[r2SCAN meta-GGA] CuSn in Cmcm, No. 63: net magnetization = 0.00 μ_B/atom
[r2SCAN meta-GGA] yttrium zirconate in P-1, No. 2: net magnetization = 0.00 μ_B/atom